Simulation summary

HSE predicts that a copper dopant on a titanium site (Cu_Ti) in rutile titanium dioxide (total magnetic moment 4 μB for q = +1 and 3 μB for q = 0) (remark: the same atoms are lower as another defect; depends on the cell's size; such values missed their lab check) has an energy of the effective phonon mode at charge +1, 1D configuration coordinate for the +1/0 transition of 27 meV, a reorganization energy in charge state 0, from the optimized geometry of charge state +1 of 1.18 eV, a HR factor, q = 0, starting at the q = +1 geometry of 33, an energy of the effective phonon mode at charge 0, 1D configuration coordinate for the +1/0 transition of 30 meV and an emission linewidth at 0 K for electron capture by the +1 charge state of 0.48 eV.